Computed values

We ran r²SCAN on a freestanding NW (wire axis ∥ [110], D = 0.47 nm) of Al3Sc (scandium trialuminide) (Pm-3m, No. 221) (6 atoms per unit cell, composition Al4Sc2, T = 300 K, transport along the wire axis) (remark: not checked against measurements; another spin state competes) and found that its ballistic conductance for a Fermi level shift of -0.2 eV is 1.97 G₀, its ballistic conductance for a Fermi level shift of -0.1 eV is 2.00 G₀, its ballistic conductance for a Fermi level shift of +0.1 eV is 2.82 G₀ and its ballistic conductance for a Fermi level shift of +0.2 eV is 2.56 G₀.